DFT results

| Compound | Space group | Theory | Lattice constant a [Å] | Lattice constant c [Å] | lab value |
|---|---|---|---|---|---|
| tetragonal barium peroxide | #139 | r²SCAN | 3.809 | 6.858 | a = 3.815, c = 6.851 Å (tetragonal CaC2 type, 298 K) |